Simulation summary

Within r2SCAN+rVV10, the reaction Al* + 3 F* + H2O(g) → Al vacancy + AlF2(OH)(g) + HF(g) at a top Al atom (originally bonded to 3 O and 3 F) on (0001) surface of fluorinated α-Al2O3, 15.3 F atoms/nm² (surface area of 1.37 nm² per cell) (remark: this method missed its lab check on which materials etch) is found to have a ΔE_rxn per atom removed (overall reaction) of 5.31 eV. Within LAK on r2SCAN geometries, an O atom (neighbours Ga at 1.81 Å (which has 4 O), Zn at 1.99 Å (3 O), In at 2.11 Å (5 O); 3.18 Å from the defect) at an O vacancy holding one H (charge 0; as H on metal; the missing O was bonded to 1 Ga and 2 Zn; nearest metals Ga at 1.7 Å, Zn at 1.8 Å, Zn at 1.8 Å, In at 3.1 Å and Zn at 3.5 Å) in low-density a-InGaZnO4 (ρ = 5.24 g/cm³) (remark: not checked against measurements; a learned potential made the glass; it may ionize in a larger cell; this form is never the stable one in HSE06) is found to have a ¹⁷O Fermi contact term of -63.2 MHz, a smallest-magnitude ¹⁷O A-tensor principal component of -54.9 MHz, an intermediate-magnitude principal component of the oxygen-17 hyperfine interaction of -55.4 MHz and a principal ¹⁷O hyperfine coupling constant of largest magnitude of -79.4 MHz. Within rev-vdW-DF2, the band of the bend of OH bonded to two Ta (the lower in wavenumber of 2 such; one mode per cell) on amorphous Ta2O5 with 4.7 OH/nm² (in-plane cell area of 1.3 nm²) (remark: such values missed their lab check in r2SCAN+rVV10; one small patch, and a learned potential made the glass) is found to have a harmonic frequency of 789 cm^-1. Ru self-diffusion along the Σ7 (0001) twist grain boundary in hcp Ru was studied in PBEsol (remark: the same calculation in r2SCAN missed its lab check), where its [3-1-20] diffusion activation energy, migration plus any defect formation equals 3.74 eV, its [-15-40] diffusion activation energy, migration plus any defect formation equals 3.74 eV and its change in diffusion activation energy from bulk to boundary (direction of lowest activation energy) equals -1.82 eV. Within PBEsol, wurtzite AlN co-doped with Be (4.17% of cation sites) and Ge (4.17% of cation sites) (zero stress, one Al44Be2Ge2N48 special quasirandom structure (SQS)) is found to have a basal-plane static dielectric constant at fixed strain of 8.47 and a low-frequency dielectric constant for E ∥ c, clamped cell of 10.00. the distorted form of the adsorbate-free c-TaN(100) surface was studied in RPBE ΔSCF on r2SCAN+rVV10 geometries (remark: its lab check passed, but had no case like this; the thin slab distorts; the surface is metastable, as it has a lower form; its calibration, in a metal, may not carry over), where its Ta 4f7/2 core-level binding energy of interior atoms in the bulk, relative to EF and calibrated against one experimental line equals 23.92 eV. Within r2SCAN, an O atom (bonded to 3 In and 1 Ga; to 2 In and 1 Ga without the defect; 2.71 Å from the defect) at an O vacancy holding one H (charge -1; as H on metal; the missing O was bonded to 3 In and 1 Ga; nearest metals In at 1.7 Å, Ga at 2.2 Å, In at 2.2 Å, Ga at 2.5 Å and Ga at 3.5 Å) in amorphous indium gallium oxide with an atomic In:Ga ratio of 2:1 (remark: such values missed their lab check; a learned potential made the glass; metals trap two of the electrons, and in HSE06 such forms are almost never as stable as charge +1; the sign means little, as η is near 1) is found to have a ¹⁷O C_Q of 1.99 MHz and a ηQ of 0.93. Within ωB97M-V//ωB97X-D3(BJ), the gas-phase dissociative electron attachment e⁻ + POF3 → POF2 + F⁻ (remark: not checked against measurements) is found to have a thermochemical threshold Eth(0 K) of 2.72 eV. Within r2SCAN with HSE06 band edges, interstitial Cu in zinc-blende GaP (F-43m) (in the growth that favours it most, with chemical potentials relative to the elements of 0 eV for Cu) (remark: a lower state may be missing; not checked against measurements) is found to have an E_f(q = +1, EF = E_VBM) of 0.66 eV, an E_f(q = 0, EF = E_VBM) of 2.77 eV, an E_f(q = -1, EF = E_VBM) of 5.14 eV and a ΔHf (EF = E_VBM + Eg/2) of 1.79 eV. The O_i–Si_Zr center in monoclinic zirconium oxide (P21/c, no. 14) (charge 0, at a 3-fold site of O, C1 symmetry, local vibrational mode: the 2nd highest of 2, mainly a stretch of O-Si) was studied in PBEsol at r2SCAN's lattice (remark: its lab check passed, but had no case like this; the structure may be metastable in r2SCAN), where its harmonic vibrational frequency equals 864 cm^-1. Within PBEsol + Boltzmann transport, fcc-Rh(100) with post-deposition-annealed H, 7.8 atoms/nm² placed at random (averaged over 2 configurations, surface cell area 116 Å²) (remark: the same calculation in r2SCAN missed its lab check) is found to have a degree of diffuse electron scattering, 1 - p (0 when purely specular) of 0.459 and a thickness-normalised excess resistivity Δρ·d for one surface of a thick film of 3.08 μΩ cm nm. the reaction Sc(CH3CH(CH2)CH3)Cp2* + H* → ScCp2* + CH3CH(CH3)CH3* on Al/Sc-terminated Al3Sc(111) was studied in harmonic transition-state theory on RPBE//rev-vdW-DF2 (remark: a pose with a barely broken bond is lower), where its lg(kf/s⁻¹) at 200 °C, site-normalised, unit coverages equals 4.6, its lg(kf/s⁻¹) at 300 °C, site-normalised, unit coverages equals 6.2 and its lg(kf/s⁻¹) at 400 °C, site-normalised, unit coverages equals 7.2. Within LAK + Landauer transport, interstitial B at the Σ3 (112)[1-10] symmetric tilt grain boundary in CsCl-type RuAl (with 1.15 solute atoms per square nanometre) (remark: the same calculation in r2SCAN missed its lab check on pure metals' clean boundaries; may not be converged) is found to have an excess specific resistance relative to the clean boundary of 0.023 fΩ m², a resistance–area product (RA) of 0.720 fΩ m², a mean electron reflectance of 49.5 % and a Landauer conductance per unit area of 0.6881 ×10¹⁵ S/m². parallel bilayer MoSe2 on the sliding pathway with initial state AbA BcB and final state AbA CaC (strain: -2% biaxial, stacking order: bottom → top, anions: uppercase) was studied in r2SCAN+rVV10 (remark: not checked against measurements), where its EDW (shear wall, FK model) equals 0.889 eV/nm, its tensile domain wall energy (Frenkel-Kontorova model) equals 1.424 eV/nm and its FK-model width of a tensile domain boundary equals 7.10 nm. Within ωB97M-V//ωB97X-D3(BJ), the gas-phase dissociation IrI4⁺ → IrI3⁺ + I (remark: not checked against measurements; includes a large, rough spin-orbit shift; a ground state's spin is unsure) is found to have a D(0 K) of 1.75 eV. The V_Hf–Si_Hf center in m-hafnium dioxide (charge -3, spin 1/2, about C1 symmetry, nucleus: O with 4 Hf at 2.13 to 2.24 Å, 2.75 Å from the atom with the most spin) was studied in r2SCAN on HSE06 geometries, where its oxygen-17 quadrupole coupling constant (QCC) equals -0.59 MHz and its atomic spin population (Voronoi partitioning) equals 0.018 electrons.